1. oxidative attack of H2O2 together with NH3 on the Si–Si bond of the silicon model cluster SiH2(OH)-SiH3 in water, stepwise oxidation mechanism, with 3 additional explicit waters, etchant as a preformed complex at 1 M: B3LYP-D4/C-PCM (remark: this method missed its lab check) Gibbs free energy rise ΔG (25 °C, between the two barrier-defining points of ωB97M-V) 53.7 kJ mol⁻¹
2. oxidation of the Ga–P bond in the GaP cluster model Ga(OH)2(H2O)-PH2 by Cl2 in aqueous solution, extra explicit H2O: 3, etchant: 1 mol/L, reaction type: multistep oxidation: B3LYP-D4/C-PCM (remark: this method missed its lab check; rough, as its top isn't a saddle; the metal has fewer neighbors than in many solids, so may react far more easily than its film; the metal may hold too few waters; ωB97M-V's barriers on metals are below measured ones) Gibbs free energy rise ΔG (25 °C, between the two barrier-defining points of ωB97M-V) -2.8 kJ mol⁻¹
3. aqueous Si(CH2SiH3)(OH)2-NHSiH3 + H2F3⁻ reaction (Si–N cleavage, SiCN cluster model), 3 additional explicit H₂O, etchant at 1 mol L⁻¹, associative reaction path: B3LYP-D4/C-PCM (remark: this method missed its lab check; ωB97M-V's Si-N barriers are far below those from measured etch rates) Gibbs free energy rise ΔG (25 °C, between the two barrier-defining points of ωB97M-V) 58.4 kJ mol⁻¹
4. reaction Ge(GeH3)(OH)F-GeH3 + HF2⁻ (Ge-Ge cleavage, aqueous, Ge cluster model), 3 additional explicit H₂O, etchant at 1 mol L⁻¹, associative reaction path: B3LYP-D4/C-PCM (remark: this method missed its lab check; ωB97M-V's barriers for Ge and SiGe are far above those from measured etch rates) Gibbs free energy rise ΔG (25 °C, between the two barrier-defining points of ωB97M-V) 138.9 kJ mol⁻¹
5. TaO(OH)2–OTaO(OH)2 + H2O (aqueous Ta–O cleavage, Ta2O5 cluster model), hydrolysis in pure water, 3 additional explicit water molecules: B3LYP-D4/C-PCM (remark: this method missed its lab check; the metal has fewer neighbors than in many solids, so may react far more easily than its film; the metal may hold too few waters; ωB97M-V's barriers on metals are below measured ones; forms with a further bridge, which can be much lower, were left out) Gibbs free energy rise ΔG (25 °C, between the two barrier-defining points of ωB97M-V) 54.2 kJ mol⁻¹
6. solution-phase oxidation by ClO⁻ of the Si–Si linkage in SiH(SiH3)(OH)–SiH3 (a cluster mimicking silicon, with water as solvent), 3 additional explicit water molecules, 1 M etchant, single-step oxidation: B3LYP-D4/C-PCM (remark: this method missed its lab check; only the oxidant's O transfer was searched, and its Cl transfer may be much faster) Gibbs free energy rise ΔG (25 °C, between the two barrier-defining points of ωB97M-V) 48.3 kJ mol⁻¹
7. aqueous cleavage of the Sn-O bond of Sn(OH)3-OZn(OH)(H2O)2 (a cluster model of an oxide of In, Ga, Zn or Sn, such as IGZO or ITO) by acid hydrolysis with H3O⁺, 1 M etchant, +3 explicit H2O, hydrolytic cleavage: B3LYP-D4/C-PCM (remark: this method missed its lab check; the metal has fewer neighbors than in many solids, so may react far more easily than its film; the metal may hold too few waters; ωB97M-V's barriers on metals are below measured ones; forms with a further bridge, which can be much lower, were left out) Gibbs free energy rise ΔG (25 °C, between the two barrier-defining points of ωB97M-V) 48.6 kJ mol⁻¹
8. the aqueous cleavage of the Sc-O bond of ScCl2(H2O)-OSc(OH)2(H2O) (a cluster model of Sc2O3) by HF with H3O⁺, 3 further explicit waters, etchant at 1 mol/L, its parts already together, a path on which the metal first binds the new group: B3LYP-D4/C-PCM (remark: this method missed its lab check; the metal has fewer neighbors than in many solids, so may react far more easily than its film; the metal may hold too few waters; ωB97M-V's barriers on metals are below measured ones; forms with a further bridge, which can be much lower, were left out) Gibbs free energy rise ΔG (25 °C, between the two barrier-defining points of ωB97M-V) 48.7 kJ mol⁻¹
9. reaction of F⁻ and NH4⁺ with GeH(GeH3)2-GeH3 in water breaking the Ge-Ge bond (cluster model of Ge), 3 extra explicit H2O, [preassociated etchant] = 1 M, direct route, no adduct: B3LYP-D4/C-PCM (remark: this method missed its lab check; ωB97M-V's barriers for Ge and SiGe are far above those from measured etch rates) Gibbs free energy rise ΔG (25 °C, between the two barrier-defining points of ωB97M-V) 165.4 kJ mol⁻¹
10. the aqueous cleavage of the Si-O bond of Si(OSiH3)F2-OSiH3 (a cluster model of SiO2) by OH⁻, 6 further explicit waters, etchant at 1 mol/L, associative path: B3LYP-D4/C-PCM (remark: this method missed its lab check) Gibbs free energy rise ΔG (25 °C, between the two barrier-defining points of ωB97M-V) 70.5 kJ mol⁻¹
11. aqueous-phase reaction in which H2O2 oxidizes the Ge-H bond of a Ge(GeH3)(SiH3)2-H cluster used to model SiGe, 3 additional explicit water molecules, 1 M etchant, single-step oxidation: B3LYP-D4/C-PCM (remark: this method missed its lab check; B3LYP-D4 and ωB97M-V disagree, so the saddle may be misplaced; ωB97M-V's barriers for Ge and SiGe are far above those from measured etch rates) Gibbs free energy rise ΔG (25 °C, between the two barrier-defining points of ωB97M-V) 115.2 kJ mol⁻¹
12. silicon–carbon bond cleavage by H3PO4 under aqueous conditions for SiC or SiCO modeled as the cluster Si(OH)2F-CH2SiH3, 3 additional explicit H₂O, etchant at 1 mol L⁻¹, associative reaction path: B3LYP-D4/C-PCM (remark: this method missed its lab check) Gibbs free energy rise ΔG (25 °C, between the two barrier-defining points of ωB97M-V) 170.9 kJ mol⁻¹
13. Ga-N bond cleavage of GaCl2(H2O)-NHGa(OH)2(H2O) by aqueous H2O2 on a path conserving the O-O bond of H2O2, with GaCl2(H2O)-NHGa(OH)2(H2O) a cluster model of GaN, explicit solvation by 3 further H2O, 1 mol dm⁻³ etchant, mechanism in which the metal first coordinates the new ligand: B3LYP-D4/C-PCM (remark: this method missed its lab check; the metal has fewer neighbors than in many solids, so may react far more easily than its film; the metal may hold too few waters; ωB97M-V's barriers on metals are below measured ones; forms with a further bridge, which can be much lower, were left out) Gibbs free energy rise ΔG (25 °C, between the two barrier-defining points of ωB97M-V) 72.1 kJ mol⁻¹
14. aqueous cleavage of the Si-P bond of Si(OH)3-PH2 (a cluster model of phosphorus-doped silicon) by HF, 3 additional explicit H₂O, etchant at 1 mol L⁻¹, associative reaction path: B3LYP-D4/C-PCM (remark: this method missed its lab check) Gibbs free energy rise ΔG (25 °C, between the two barrier-defining points of ωB97M-V) 64.5 kJ mol⁻¹
15. the aqueous cleavage of the Si-C bond of SiH-CH2 at a corner of the cage Si4(CH2)6, whose other corners bear H (a cluster model of SiC) by HF, 3 further explicit waters, etchant at 1 mol/L, direct path with no adduct: B3LYP-D4/C-PCM (remark: this method missed its lab check) Gibbs free energy rise ΔG (25 °C, between the two barrier-defining points of ωB97M-V) 178.2 kJ mol⁻¹
16. Si–N bond cleavage in the silicon nitride cluster model Si(NHSiH3)2(OH)-NHSiH3 by F⁻ with NH4⁺ in aqueous solution, 3 extra explicit H2O, [preassociated etchant] = 1 M, associative mechanism: B3LYP-D4/C-PCM (remark: this method missed its lab check; ωB97M-V's Si-N barriers are far below those from measured etch rates) Gibbs free energy rise ΔG (25 °C, between the two barrier-defining points of ωB97M-V) 62.5 kJ mol⁻¹